Simulation summary

Q: What does r2SCAN+rVV10 give for CsNdZnTe3 (space group #63) (temperature: 300)?
A: The r2SCAN Boltzmann-transport lattice thermal conductivity κl along the best-conducting direction at 300 K is 1.52 W m-1 K-1, the isotopically pure average lattice thermal conductivity at 300 K (r2SCAN, BTE) is 0.94 W m-1 K-1, the τ_4ph⁻¹/τ_tot⁻¹ for heat-carrying modes (r2SCAN-BTE, T = 300 K) is 11.6 %, the mean free path above which phonons carry half of the heat at 300 K (Boltzmann transport, r²SCAN) is 12.1 nm, the lattice thermal conductivity κa at 300 K from r2SCAN BTE calculations is 1.52 W m-1 K-1 and the phonon thermal conductivity along b at 300 K from r²SCAN Boltzmann transport calculations is 0.40 W m-1 K-1.